Calculated properties

Ta4Mo3 in C2/m, (001) surface, 14.1 Å film by r²SCAN -> DOS within ~0.2 eV of EF 0.903 states/eV per atom
hexagonal Ti6PtTe2 in No. 189 by HISS -> DOS within ~0.2 eV of EF 0.363 states/eV per atom
rhombohedral Ta3CSe3 in No. 148, 2D sheet, 2L by r²SCAN+D3(BJ) -> DOS within ~0.2 eV of EF 0.398 states/eV per atom
tetragonal Ag4Cu in No. 87, (101) surface plane, slab thickness = 10.0 Å by r²SCAN+SOC (remark: doubtful) -> DOS within ~0.2 eV of EF 0.319 states/eV per atom
cubic V2Al3 in No. 213, (001) surface plane, slab thickness = 6.6 Å by r²SCAN -> DOS within ~0.2 eV of EF 0.869 states/eV per atom
TiPdP, thin (001)-oriented layer, around 11 Å in thickness, indices relative to the ordered structure's axes, outermost Ti exchanged for Zr by r²SCAN -> DOS within ~0.2 eV of EF 0.684 states/eV per atom
hexagonal Mn2Co2SiGe in No. 187 by vdW-DF2 -> DOS within ~0.2 eV of EF 0.837 states/eV per atom, near-EF spin polarization -20.66 %, highest spin moment of any atom 2.105 Bohr magnetons
Ta4PtNi, thin (101)-oriented layer, about 8 Å thick, with cobalt in place of the outermost nickel by HSE06 -> DOS within ~0.2 eV of EF 0.655 states/eV per atom
monoclinic AuSn3Sb in No. 14, (001) surface plane, slab thickness = 12.0 Å by r²SCAN -> DOS within ~0.2 eV of EF 0.407 states/eV per atom
TiPt2Al, thin (110)-oriented layer, about 8 Å thick, with tin in place of the outermost aluminum by PBEsol -> DOS within ~0.2 eV of EF 0.861 states/eV per atom
tetragonal BaMgGaSn2 in No. 119, (100) surface plane, slab thickness = 4.7 Å by PBEsol -> DOS within ~0.2 eV of EF 0.901 states/eV per atom
tetragonal TiCuSb in No. 139 by LDA -> DOS within ~0.2 eV of EF 0.572 states/eV per atom